Task: estimate the MACE-MPA-0 (machine-learned potential) result for orthorhombic TiVGe (space group #46).
Answer: bulk modulus 143 GPa